Computed values

With PET-MAD-S 1.6 (machine-learned potential), we obtain for La2Mo2C3 in C2/m a compression modulus of 110 GPa.
Calculations on KInF₃ in R3̄, rhombohedral with SevenNet-l3i5 (machine-learned potential) yield a compression modulus of 30 GPa.
Calculations on Sr₄CdInAg₈Ga₆ in I4̄2m, tetragonal with PET-OMat-S (machine-learned potential) yield a compression modulus of 48 GPa.
With DFT (PBEsol), we obtain for NaCu₃ZrTeSeS₂ in Cm, monoclinic a compression modulus of 45 GPa.
Calculations on Sn₈As₆SeS in Immm, orthorhombic with SevenNet-0 (machine-learned potential) yield a compression modulus of 48 GPa.
With DFT (PBEsol), we obtain for Mg₂ZnCdS₃Se in P4/mmm, tetragonal a compression modulus of 81 GPa.
With PET-OMAD-S+D3(BJ) (machine-learned potential), we obtain for Bi₇SbS₁₂ in Pm, monoclinic a compression modulus of 50 GPa.
Calculations on Hf₄MnRh₃ in P4/mmm, tetragonal with r2SCAN meta-GGA yield a compression modulus of 186 GPa.